Simulation summary

With GGA-PBEsol, we obtain for the neutral C_i defect in lanthanum iridium platinum silicide (La2IrPt3Si4) in P-4m2, tetragonal (vs. pure elements, 40 atoms/cell) a formation energy E_f of 2.71 eV.

Calculations on the neutral W_i defect in strontium tungsten oxide (SrW4O12) in Im-3m, cubic (vs. pure elements, 34 atoms/cell) with HSE (remark: doubtful: it includes the strain energy of another functional's geometry) yield a formation energy E_f of 6.47 eV.

With GGA-PBEsol, we obtain for a neutral W-on-Mo antisite in WMoCuAl5 in P4/mmm (32-atom cell, from the pure elements) a formation energy E_f of 0.56 eV.

With r²SCAN, we obtain for the neutral Vac_Au defect (next to 8 Au and 4 V) in VAu6Ag intermetallic in P4/mmm, tetragonal (vs. pure elements, 32 atoms/cell) a formation energy E_f of 0.88 eV.